Calculated properties

WC run on Zr2VC3 (P-3m1), on the lattice of Ta2VC3 finished: density of states within about 0.2 eV of the Fermi level = 0.380 states/eV per atom